DFT results

At the GGA-PBE level, a neutral arsenic antisite on the indium site (As(In)) (site 2 of 2) in InGaAs2 (R3m) (32-atom supercell, elemental reference states) (remark: doubtful) shows a formation energy of 1.36 eV.
At the PBE+D3(BJ) level, a neutral germanium vacancy (V(Ge)) in GeSiCSn (P3m1) (36-atom supercell, elemental reference states) (remark: doubtful: it includes the strain energy of another functional's geometry) shows a formation energy of 2.12 eV.
At the DFT-LDA level, a neutral carbon vacancy (V(C)) (next to 2 Nb and 3 Ta) in TaNbC2 (P-6m2) (48-atom supercell, elemental reference states) shows a formation energy of 1.35 eV.
According to GGA-PBE, a neutral lutetium antisite on the yttrium site (Lu(Y)) (site 3 of 3) in La2Y3LuO9 (Cm) (30-atom supercell, elemental reference states) has a formation energy of 0.20 eV.
At the PET-MAD-S 1.6 (machine-learned potential) level, a neutral nitrogen vacancy (V(N)) (next to 5 Nb and 1 Zr) in ZrTa2Nb3N6 (Cm) (36-atom supercell, elemental reference states) shows a formation energy of 2.15 eV.
At the r2SCAN meta-GGA level, neutral lithium in an interstitial position (Li(i)) in gallium phosphide (R-3m) (28-atom simulation cell, Ga-rich chemical potentials) (remark: doubtful: it includes the strain energy of another functional's geometry) shows a formation energy of 0.51 eV.
According to PET-OMAD-S (machine-learned potential), a neutral niobium vacancy (V(Nb)) in Ta3Nb2C5 (C2/m) (30-atom supercell, elemental reference states) has a formation energy of 4.19 eV.
At the BLYP+D3(BJ) level, a neutral gallium vacancy (V(Ga)) in Ga2Al2SnO8 (C2/m) (39-atom supercell, elemental reference states) (remark: doubtful: it includes the strain energy of another functional's geometry) shows a formation energy of 9.97 eV.
At the PBE+D3(BJ) level, a neutral S-on-In antisite (site 1 of 2) in InS (P-6m2) (32-atom cell, In-rich) shows a formation energy of 3.72 eV.
According to r2SCAN meta-GGA, a neutral titanium vacancy (V(Ti)) (next to 6 N) in Zr2Ti2CN3 (R3m) (32-atom supercell, elemental reference states) has a formation energy of 3.51 eV.
According to r2SCAN meta-GGA, a neutral oxygen vacancy (V(O)) (next to 2 W) in HfWO5 (C2) (28-atom supercell, elemental reference states) has a formation energy of 5.81 eV.
At the r2SCAN meta-GGA level, a neutral carbon vacancy (V(C)) in alpha-Ti3C2Si (48-atom supercell, elemental reference states) (remark: doubtful: it includes the strain energy of another functional's geometry) shows a formation energy of 2.56 eV.
According to SevenNet-l3i5+D3(BJ) (machine-learned potential), a neutral lithium self-interstitial (Li(i)) in lithium hexafluorophosphate (R-3) (32-atom supercell, +3% in-plane biaxial strain, (0001)-oriented in the ordered crystal's frame, pure-element reservoirs) has a formation energy of -2.47 eV.
According to MACE-MPA-0 (machine-learned potential), a neutral Al vacancy (6-fold site) in InGaAl2O6 (Cm) (30-atom cell, from the pure elements) has a formation energy of 11.77 eV.
At the GGA-PBEsol level, a neutral chlorine vacancy (V(Cl)) in B2 cesium chloride (32-atom simulation cell, Cl-rich chemical potentials) shows a formation energy of 4.43 eV.
At the PET-MAD-S 1.6 (machine-learned potential) level, a neutral selenium vacancy (V(Se)) (site 3 of 3) in copper germanium selenide (Cc) (36-atom supercell, elemental reference states) shows a formation energy of 1.70 eV.
According to GGA-PBEsol, a neutral Cu-on-Ti antisite (next to 8 Al and 4 Ti) in Ti2CuAl (P4/mmm) (32-atom cell, from the pure elements) has a formation energy of 0.73 eV.
At the GGA-PBE level, a neutral iridium vacancy (V(Ir)) in CuIr2S4 (I4_1/amd) (28-atom supercell, elemental reference states) shows a formation energy of 2.17 eV.
At the SevenNet-0 (machine-learned potential) level, a neutral silicon antisite on the germanium site (Si(Ge)) in Pt4GeSi3 (Pmc2_1) (32-atom supercell, elemental reference states) shows a formation energy of -0.31 eV.
At the GGA-PBEsol level, a neutral oxygen vacancy (V(O)) in tungsten trioxide (Pm-3m) (32-atom simulation cell, W-rich chemical potentials) (remark: doubtful) shows a formation energy of 0.55 eV.
According to MACE-MPA-0+D3(BJ) (machine-learned potential), a neutral silicon self-interstitial (Si(i)) in YScSi2O7 (C2) (33-atom supercell, elemental reference states) has a formation energy of 4.80 eV.
At the BLYP level, neutral lithium in an interstitial position (Li(i)) in MgCdZnO3 (P3m1) (24-atom supercell, elemental reference states) shows a formation energy of 1.03 eV.
According to PET-OMat-S (machine-learned potential), a neutral silicon vacancy (V(Si)) (next to 4 Si) in GeSi3 (P2/m) (32-atom simulation cell, Si-rich chemical potentials) has a formation energy of 2.89 eV.
At the r2SCAN meta-GGA level, a neutral Ta vacancy (site 1 of 3) in Ti3Ta3C4Si2 (P3m1) (48-atom cell, from the pure elements) (remark: doubtful: it includes the strain energy of another functional's geometry) shows a formation energy of 2.57 eV.